formula, symmetry, case, theory, remark, apparent carrier density from the size of the mean Hall coefficient at 295 K [×10²² cm⁻³], Hall mobility at 295 K per nm of mean free path [cm²/(V s)]
cubic Lu4Rh7Ge6, Im-3m, r2SCAN structure, LAK + Boltzmann transport with a constant mean free path, the same calculation in r2SCAN missed its lab check; the mean Hall coefficient's sign depends on the scattering that is assumed, 1.31, 2.16